Calculated properties

Crystal & Space group & Case & Functional & Remark & Result \\
\hline
tetragonal Si$_2$BP & I$\bar{4}$2d, No. 122 & - & GW (G₀W₀@r2SCAN) & - & theoretical E$_g$ 1.1 eV \\
RuNbO4 & P21/c & - & r2SCANh & - & E$_f$ -2.1 eV atom⁻¹ \\
cubic Mg$_4$Rh$_7$As$_6$ (111) & Im$\bar{3}$m, No. 229 & - & RPBE & - & RPBE ΔE$_{ads}$(*H) -0.26 eV; CH$_3$ adsorption energy (RPBE) 0.79 eV; RPBE ΔΔE_ads (H − CH$_3$) -1.04 eV \\
Sc2RuGa & Fm-3m & (110) surface & RPBE & on (110), next to Ru and Sc & final-state energy E$_{FS}$ for CH$_4$ dissociation (adjacent fragments, RPBE) -0.64 eV \\
WC-type HfS (0001) & - & - & DFT (r2SCAN) & - & electron work function 5.0 eV \\
cubic Zn$_5$I$_2$O$_{12}$ & Pn$\bar{3}$, No. 201 & - & derived from HSE06, and from the study of doping limits (r2SCAN, against HSE06's band edges) & - & width of the Fermi-level window between the doping limits 1.10 eV \\
monoclinic Ca$_{11}$Al$_{14}$O$_{32}$ (010) & C2, No. 5 & - & DFT (r2SCAN) & may be polar & surface formation energy 1.4 J m-2 \\
monoclinic MoOsIr$_3$ & C2/m, No. 12 & no spin & DFT (r2SCAN) & - & mean atomic volume 14 A^3/atom \\
monoclinic Cu$_2$HgSiTeS$_3$ & Cm, No. 8 & - & hybrid DFT (HSE06) & - & net magnetization 0.0 μB per atom \\
orthorhombic SrSn$_2$Bi & Cmcm, No. 63 & neutral Bi vacancy defect (Vac$_{Bi}$) & r2SCAN+rVV10 & - & vacancy-induced change in total magnetic moment 0.00 μ_B \\
Cu2VBr5 & I4/m & - & DFT (r2SCAN) & - & ρ$_{calc}$ 4.99 g cm⁻³; E$_{coh}$ 3.09 eV atom⁻¹; density of states at the Fermi energy 0.551 per eV per atom \\
monoclinic Al$_3$O$_4$(OH) & C2, No. 5 & - & DFT (r2SCAN) & - & compression modulus 211 GPa \\
tetragonal Ni$_2$ZnSi & P4/mmm, No. 123 & - & DFT (r2SCAN) & - & ρ$_{calc}$ 7.77 g cm⁻³; energy above the convex hull of competing phases 34 meV atom⁻¹; E$_{coh}$ 4.26 eV atom⁻¹; density of states at the Fermi energy 0.36 per eV per atom \\
tetragonal Ag$_5$Ga$_6$O$_{12}$ & I$\bar{4}$, No. 82 & - & DFT (r2SCAN) & the magnetic order is undecided & maximum atomic magnetic moment μ$_{max}$ 0.19 μ_B; net magnetization 0.04 T; spin polarization ratio at the Fermi energy (absolute value) 77 %; energetic preference for ferromagnetism over the lowest-lying alternative ordering 1 meV per magnetic atom \\
monoclinic HfV$_2$MoO$_{10}$ & Pc, No. 7 & - & G0W0 with the Bethe-Salpeter equation (from r2SCAN) & - & G0W0-BSE energy of the first direct exciton 3.16 eV; theoretical exciton binding energy included in the optical gap 0.83 eV \\
hexagonal Sc$_4$SiN$_3$ & P6$_3$/mmc, No. 194 & - & DFT (r2SCAN) & - & theoretical E$_g$ 0.0 eV \\